C₂₄H₃₄N₄NiS₄ (P1̄); r2SCAN+rVV10; m*_h,a 11 m0
BaSi₂As₂ (P4₂mc); r2SCAN+rVV10; m* of holes parallel to the (001) plane 0.29 m0; c-axis hole mass m_h,c 0.26 m0
CsK₂Ho(PO₄)₂ (P3̄m1); DFT (r2SCAN); m* of holes parallel to the (001) plane 7.2 m0; c-axis hole mass m_h,c 4.2 m0
Li₂LaNpO₂Se₂ (P4mm); DFT (r2SCAN); m* of holes parallel to the (001) plane 25 m0; c-axis hole mass m_h,c 19 m0
C₁₀H₆Br₄Cl₂CuN₂ (C2/c); r2SCAN+rVV10; hole effective mass along b 7.9 m0; m*_h,a 8.4 m0
KLiPuO3 (P21/m); DFT (r2SCAN); hole effective mass along b 0.78 m0; m_h* at 2° from [101] 32 m0
ZnBeS₂ (zinc beryllium sulfide) (Pmc2₁); DFT (r2SCAN); m*_h,a 0.36 m0; c-axis hole mass m_h,c 1.7 m0; hole effective mass along b 1.8 m0
AgGaO(SeO4) (C2/c); DFT (r2SCAN); hole effective mass along b 2.3 m0; m_h at 9° to [001] 4.8 m0; hole mass 9° off the bc-plane normal 6.3 m0
Rb₅H₄Cl (Immm); r2SCAN+rVV10; m*_h,a 1.2 m0; hole effective mass along b 1.7 m0; c-axis hole mass m_h,c 8.4 m0
Ba₂ZnB₆O₁₂ (P1̄); DFT (r2SCAN); effective mass of holes at 11° to the ac-plane normal 1.8 m0; effective mass of holes at 4° to the a-axis 2.1 m0
SrAg₆O₄ (strontium silver oxide) (Pnna); DFT (r2SCAN); m*_h,a 3.0 m0; hole effective mass along b 4.1 m0; c-axis hole mass m_h,c 4.5 m0
Tl₃ErSc₂Se₆ (thallium erbium scandium selenide) (C2/m); r2SCAN+rVV10; out-of-plane hole effective mass (⊥ ab) 0.14 m0; m*_h,a 0.50 m0; hole effective mass along b 0.50 m0
C16H16BrNO2 (P-1); r2SCAN+rVV10; m_h at 3° to [001] 8.8 m0; m_h* at 12° from [11̄0] 19 m0; m_h* at 17° from [110] 25 m0
Rb₃Sc₂TiSe₆ (rubidium scandium titanium selenide) (C2/m); r2SCAN+rVV10; effective mass of holes at 3° to the a-axis 2.5 m0; hole effective mass along b 4.4 m0; effective mass of holes at 3° to the ab-plane normal 7.6 m0
catamarcaite Cu₆GeWS₈; DFT (r2SCAN); m* of holes parallel to the (001) plane 1.7 m0; c-axis hole mass m_h,c 1.3 m0
C₆H₂₂Cl₇N₄Rh (C2/c); r2SCAN+rVV10; c-axis hole mass m_h,c 19 m0; hole effective mass along b 42 m0
K₃Ho₂YSe₆ (potassium holmium yttrium selenide) (C2/m); r2SCAN+rVV10; m*_h,a 0.50 m0; hole effective mass along b 0.50 m0; out-of-plane hole effective mass (⊥ ab) 3.0 m0
K₂HfBr₂Cl₄ (C2/m); r2SCAN+rVV10; hole mass 9° off the bc-plane normal 2.1 m0; m_h at 9° to [001] 5.6 m0; hole effective mass along b 6.4 m0
SrWN₃ (strontium tungsten nitride) (P1); DFT (r2SCAN); hole mass 29° off the bc-plane normal 1.1 m0; m_h* at 5° from [11̄1̄] 1.3 m0; m_h* at 3° from [011̄] 33 m0
CsLiNpO₃ (cesium lithium neptunium oxide) (Cmcm); DFT (r2SCAN); c-axis hole mass m_h,c 7.7 m0; m*_h,a 9.5 m0
CaPb4Te5 (I4/mmm); r2SCAN+rVV10; m* of holes parallel to the (001) plane 0.16 m0; c-axis hole mass m_h,c 0.88 m0
RbK₂Ni₂F₇ (rubidium potassium nickel fluoride) (I4/mmm); r2SCAN+U; m* of holes parallel to the (001) plane 24 m0
YSeF (Cmcm); DFT (r2SCAN); c-axis hole mass m_h,c 0.41 m0; m*_h,a 0.76 m0; hole effective mass along b 9.6 m0
RbLaZnSe3 (Cmcm); r2SCAN+rVV10; m*_h,a 0.44 m0; hole effective mass along b 3.1 m0; c-axis hole mass m_h,c 32 m0
Ca₆AsN₂I₃ (C2/m); r2SCAN+rVV10; m_h* at 5° from [101̄] 5.9 m0; hole effective mass along b 8.5 m0; m_h* at 2° from [101] 8.5 m0
Hg(BF4)Cl (C2/m); r2SCAN+rVV10; hole effective mass along b 0.80 m0; m*_h,a 8.2 m0
C₃₀H₂₄CdN₄O₈ (P1̄); r2SCAN+rVV10; effective mass of holes at 2° to the a-axis 25 m0
RbLiSnSe₂ (rubidium lithium tin selenide) (C2/m); r2SCAN+rVV10; effective mass of holes at 21° to the ab-plane normal 1.6 m0; m_h* at 7° from [101̄] 3.5 m0; hole effective mass along b 4.1 m0
InVO(PO4) (P-1); r2SCAN+U; effective mass of holes at 7° to the a-axis 13 m0; m_h at 12° to [001] 21 m0
La₂CuFeO₆ (lanthanum copper iron oxide) (R3̄); r2SCAN+U; m* of holes parallel to the (001) plane 0.55 m0; c-axis hole mass m_h,c 0.67 m0
TaVO4 (P21/c); r2SCAN+U; m_h at 16° to [001] 5.2 m0; hole effective mass along b 6.7 m0; hole mass 16° off the bc-plane normal 12 m0
Sr₂FeTeO₆ (P1̄); r2SCAN+U; m_h* at 4° from [110] 3.9 m0; m_h* at 4° from [101] 4.2 m0; m_h* at 2° from [011] 34 m0